Computed values

HSE06+D3(BJ) gives a two-dimensional crystal of CuV2F12 in P-1, No. 2 (2 layers) a net magnetization of 0.1 Bohr magnetons per atom.

r2SCAN meta-GGA predicts that Fe2Co3(0001) in R-3m, No. 166 (10.1 Å film) (remark: not the ground state) has a net magnetization of 2.2 Bohr magnetons per atom.